DFT results

## rhombohedral TiF (space group #166), biaxial ε∥ = -2%, (0001) plane
r²SCAN+D3(BJ) results
volume: 12.6 Å^3/atom

## W3Mo3Pt2 (space group P-4m2)
PET-OMat-S (machine-learned potential) results
wavenumber of the lowest-lying optical phonon at the Brillouin zone centre (negative if imaginary): 94.27 1/cm

## hexagonal CuZn2Ge (space group #194)
LDA results
remark: doubtful: it includes the strain energy of another functional's geometry
formation energy: 0.14 eV per atom

## AuAgCl6 (space group R-3), -1.5% biaxial strain in the (0001) plane, other dimensions held
HSE06 results
mean distance to the closest neighbouring atom: 2.383 angstrom
minimum distance from Ag to its nearest neighbors: 2.714 angstrom
maximum first-shell Ag–neighbour separation r_max: 2.714 angstrom

## orthorhombic Sc3InAl2N6 (space group #47)
PBEsol results
me*: 0.25 mₑ

## trigonal InGaAlP3 (space group #156), biaxial ε∥ = +1.5%, (0001) plane
PBEsol results
volume: 22.4 Å^3/atom

## orthorhombic BaSrZnAs2 (space group #36)
HSE06 results
formation energy: -1.12 eV per atom

## Ba2Cu2MnO2Se2 (space group I4/mmm)
PBEsol+SOC results
magnetic moment: 0.52 μB per atom